First-principles data

formula & system & theory & remark & quadrupole coupling C_Q of ¹¹⁵In [MHz] \\
\hline
amorphous InGaZnO4 of low density (4.75 g/cm³) & In atom (bonded to 5 O at 2.06 to 2.25 Å), defect-free, quenched sample 3 & LAK on r2SCAN geometries & such values missed their lab check, which had only other elements; a learned potential made the glass & 303 \\
a-InGaZnO (In:Ga:Zn = 2:2:1) & In atom (bonded to 6 O at 2.05 to 2.41 Å), quenched structure 8, no defects & LAK on r2SCAN geometries & such values missed their lab check, which had only other elements; a learned potential made the glass & -250 \\